Co_Al in rhombohedral perovskite LaAlO3 (spin magnetic moments of 0 and 1 μB in charge states 0 and -1, respectively, metastable in charge state -1) was studied in HSE06 (remark: a lower electronic state was found), where its trap level E_t − E_v (0/-1) equals 3.17 eV and its trap depth E_c − E_t (0/-1) equals 2.29 eV. O on As's site in zinc-blende GaAs (F-43m) (net spin 0 μB at charge +1 and 1 μB at charge 0) was studied in HISS (remark: one charge is never the lowest (negative U); this method missed its lab check), where its trap level E_t − E_v (+1/0) equals 1.25 eV and its trap depth E_c − E_t (+1/0) equals 0.47 eV. When GaAs (F-43m) is measured, the defect level below the conduction band is 0.14 eV (for O, donor, shallower of two oxygen levels). C on As's site in Al4Sb3As (P-43m) (an ordered alloy) was studied in DD-RSH-CAM (remark: spin-orbit coupling matters here, and is left out; may be too deep; this method missed its lab check), where its trap level E_t − E_v (0/-1) equals 0.22 eV and its trap depth E_c − E_t (0/-1) equals 1.25 eV. Within r2SCAN+rVV10 on r2SCAN geometries, Rh interstitial in a-Ta2O5 (averaged over the lowest-energy site in each cell) (remark: not checked against measurements; a learned potential made the glass) is found to have a trap level E_t − E_v (+3/+2) of 1.71 eV, a trap level E_t − E_v (+2/+1) of 2.02 eV and a trap level E_t − E_v (+1/-1) of 2.73 eV. Within DD-RSH-CAM, As_Ga in cubic Ga3AlP4 (P-43m, #215) (chemically ordered alloy) is found to have a trap level E_t − E_v (+2/+1) of 0.96 eV, a trap depth E_c − E_t (+2/+1) of 1.41 eV, a trap level E_t − E_v (+1/0) of 1.36 eV and a trap depth E_c − E_t (+1/0) of 1.01 eV. Within DD-r2SCAN, C on O's site next to a vacancy of O in alpha-quartz SiO2 (P3221) (net spin 1 μB at charge -1 and 0 μB at charge -2) is found to have a trap level E_t − E_v (-1/-2) of 8.22 eV and a trap depth E_c − E_t (-1/-2) of 2.36 eV. S on Si's site next to Se on Si's site in diamond cubic Si (Fd-3m) (net spin 0 μB at charge +2 and 1 μB at charge +1) was studied in HSE06, where its trap level E_t − E_v (+2/+1) equals 0.78 eV and its trap depth E_c − E_t (+2/+1) equals 0.36 eV. The C_O–H_i center in HfZrO4 (Pc, #7) (O site, CN = 2 Hf + 2 Zr, ⟨d⟩ = 2.19 Å, M = 1 μB (q = -2) and 0 μB (q = -3), metastable geometry for q = -2) was studied in HSE06 (remark: one charge is never the lowest (negative U)), where its trap level E_t − E_v (-2/-3) equals 2.94 eV and its trap depth E_c − E_t (-2/-3) equals 2.68 eV. Within DD-r2SCAN, the Lu_Hf–Ti_Hf center in monoclinic HfO2 (energetically preferred configuration in each charge state) (remark: not checked against measurements) is found to have a trap level E_t − E_v (0/-1) of 1.00 eV, a rate of change with pressure of E_T − E_V for the (0/-1) level of 10 meV/GPa and a rate of change with pressure of E_C − E_T for the (0/-1) level of -2 meV/GPa. Au_B in monoclinic Al7BN8 (Cm, #8) (chemically ordered alloy) was studied in r2SCAN with HSE06 band edges (remark: spin-orbit coupling matters here, and is left out; less sure for a partly filled d or f shell; the host's gap may be too narrow), where its trap level E_t − E_v (-1/-2) equals 2.54 eV and its trap depth E_c − E_t (-1/-2) equals 2.54 eV. Within r2SCAN, the Zr_Al–Zr_Al center in 2H-AlN (energetically preferred configuration in each charge state) (remark: the spin is unsure; not checked against measurements) is found to have a trap level E_t − E_v (0/-1) of 4.21 eV, a rate of change with pressure of E_T − E_V for the (0/-1) level of 5 meV/GPa and a rate of change with pressure of E_C − E_T for the (0/-1) level of 37 meV/GPa. Ni_Mg in periclase (MgO) (total spin moment of 2 μB in the 0 charge state and 1 μB in the -1 charge state) was studied in HSE06, where its trap level E_t − E_v (0/-1) equals 5.49 eV and its trap depth E_c − E_t (0/-1) equals 1.05 eV. Ca_Ti in tetragonal BaTiO3 was studied in DD-RSH-CAM (remark: the perfect host is probably unstable at 0 K; a charge may not be stable), where its trap level E_t − E_v (-1/-2) equals 1.07 eV and its trap depth E_c − E_t (-1/-2) equals 3.24 eV. Rh_Pb in galena (PbS) was studied in r2SCAN+rVV10 with HSE06 band edges (remark: spin-orbit coupling matters here, and is left out; less sure for a partly filled d or f shell; a charge may not be stable; this method missed its lab check), where its trap level E_t − E_v (0/-2) equals 0.71 eV, its trap depth E_c − E_t (0/-2) equals 0.09 eV, its trap level E_t − E_v (-2/-3) equals 0.78 eV and its trap depth E_c − E_t (-2/-3) equals 0.03 eV. Zr on Mo's site beside O on S's site in free-standing monolayer 2H-MoS2 was studied in dielectric-dependent range-separated hybrid r2SCAN (remark: such values missed their lab check), where its trap level E_t − E_v (-1/-2) equals 2.24 eV, its trap depth E_c − E_t (-1/-2) equals 0.51 eV and its Fermi-level position of the -1/-2 charge-state transition, with the vacuum level as zero equals -4.42 eV. Within HSE06, the Y_Zr–V_O center in tetragonal ZrSiO4 (I41/amd, #141) (energetically preferred configuration in each charge state) (remark: not checked against measurements) is found to have a trap level E_t − E_v (+1/-1) of 3.66 eV, a rate of change with pressure of E_T − E_V for the (+1/-1) level of -11 meV/GPa and a rate of change with pressure of E_C − E_T for the (+1/-1) level of 39 meV/GPa.